cubic diamond (carbon), fluorine substitutional, total magnetic moment 1 μB for q = 0 and 2 μB for q = -1 by HISS (remark: may be a broken-symmetry spin state; such values missed their lab check) => vertical emission energy for radiative electron capture at charge state 0 1.74 eV, vertical photoionisation energy for electron release from charge state -1 1.93 eV, vertical PL energy, valence band hole captured by the defect at q = -1 4.09 eV, vertical photoionization energy for hole emission from charge state 0 4.28 eV
diamond cubic Si in Fd-3m, Se on Si's site, net spin 0 μB at charge +2 and 1 μB at charge +1 by HSE06 (remark: such energies were too low in their lab check) => vertical emission energy for radiative electron capture at charge state +2 0.58 eV, vertical photoionisation energy for electron release from charge state +1 0.63 eV, vertical PL energy, valence band hole captured by the defect at q = +1 0.51 eV, vertical photoionization energy for hole emission from charge state +2 0.56 eV
wurtzite gallium(III) nitride, ruthenium atom occupying a gallium lattice site, total magnetic moment 1 μB for q = +2 and 0 μB for q = +1 by HISS (remark: such values missed their lab check) => vertical emission energy for radiative electron capture at charge state +2 2.91 eV, vertical photoionisation energy for electron release from charge state +1 3.99 eV, vertical PL energy, valence band hole captured by the defect at q = +1 0.07 eV, vertical photoionization energy for hole emission from charge state +2 1.15 eV
α-quartz silicon dioxide, tellurium atom occupying an oxygen lattice site, total magnetic moment 1 μB for q = +1 and 0 μB for q = 0 by HSE06 (remark: such energies were too low in their lab check) => vertical emission energy for radiative electron capture at charge state +1 4.01 eV, vertical photoionisation energy for electron release from charge state 0 5.88 eV, vertical PL energy, valence band hole captured by the defect at q = 0 1.94 eV, vertical photoionization energy for hole emission from charge state +1 3.81 eV
β-silicon nitride in P63/m, nitrogen vacancy paired with a germanium atom occupying a silicon lattice site, N site with 3 Si ligands, mean bond length 1.74 Å, net spin moment 1 μB when the charge is -2 and 0 μB when it is -3, metastable geometry at charge -2 by HSE06 (remark: it has rearranged away from the named sites; such energies were too low in their lab check) => vertical emission energy for radiative electron capture at charge state -2 0.63 eV, vertical photoionisation energy for electron release from charge state -3 2.74 eV, vertical PL energy, valence band hole captured by the defect at q = -3 3.03 eV, vertical photoionization energy for hole emission from charge state -2 5.13 eV
α-aluminium oxide in R-3c, rhodium atom occupying an aluminum lattice site, total magnetic moment 1 μB for q = +1 and 0 μB for q = 0 by DD-r²SCAN (remark: such values missed their lab check) => vertical emission energy for radiative electron capture at charge state +1 6.70 eV, vertical photoionisation energy for electron release from charge state 0 8.71 eV, vertical PL energy, valence band hole captured by the defect at q = 0 1.44 eV, vertical photoionization energy for hole emission from charge state +1 3.45 eV
monoclinic zirconium oxide, lithium atom occupying a zirconium lattice site, total magnetic moment 1 μB for q = -2 and 0 μB for q = -3 by DD-r²SCAN (remark: one charge is never the lowest (negative U); such values missed their lab check) => vertical emission energy for radiative electron capture at charge state -2 2.67 eV
monoclinic hafnium dioxide in P21/c, interstitial molybdenum, total magnetic moment 2 μB for q = +2 and 1 μB for q = +1, metastable configuration at q = +1 by HISS (remark: such values missed their lab check) => vertical emission energy for radiative electron capture at charge state +2 1.33 eV, vertical photoionisation energy for electron release from charge state +1 3.22 eV
monoclinic gallia, arsenic atom occupying an oxygen lattice site, O site with 4 Ga ligands, mean bond length 2.01 Å, net spin moment 0 μB when the charge is +5 and 1 μB when it is +4 by HISS (remark: it has rearranged away from the named sites; the same atoms are lower as another defect; one charge is never the lowest (negative U); an unsure charge correction; the host also self-traps holes; such values missed their lab check) => vertical PL energy, valence band hole captured by the defect at q = +4 0.87 eV
IGZO in P2/m, gold atom occupying a gallium lattice site, cation-ordered structure, total magnetic moment 1 μB for q = +1 and 0 μB for q = 0 by r²SCAN (remark: such energies were too low in their lab check) => vertical emission energy for radiative electron capture at charge state +1 1.05 eV, vertical photoionization energy for hole emission from charge state +1 0.74 eV
HZO in Pc, gallium atom occupying a hafnium lattice site, total magnetic moment 2 μB for q = +1 and 1 μB for q = 0, metastable configuration at q = 0 by HISS (remark: the same atoms are lower as another defect; such values missed their lab check) => vertical emission energy for radiative electron capture at charge state +1 3.87 eV
CuAu-I ordered InGaAs2, indium vacancy, total magnetic moment 1 μB for q = 0 and 2 μB for q = -1 by DD-r²SCAN (remark: such values missed their lab check) => vertical emission energy for radiative electron capture at charge state 0 0.27 eV, vertical photoionization energy for hole emission from charge state 0 0.38 eV